DFT results

According to hybrid DFT (HSE06), Mg2Cd3S3Se2 (Imm2) (+1% uniaxial strain along [001], other dimensions held) has a mean NN distance of 2.538 Å, a shortest Cd–neighbor distance in the first coordination shell of 2.562 Å and a maximum first-shell Cd–neighbour separation r_max of 2.651 Å.
At the DFT (r2SCAN) level, tetragonal Ag2FeCuSb2O8 (P-4, #81) shows a cell volume per atom of 14.9 Å3/atom.